Calculated properties

Within PBEsol+SOC, HfTiNbSn (P4mm) (biaxially strained by -1.6% in the (001) plane) is found to have a theoretical energy band gap of 0.00 eV.